SnCd2SeTe2 (Imm2)
functional: SevenNet-0 (machine-learned potential)
lowest optical phonon at the zone centre (negative if imaginary): 14.69 cm⁻¹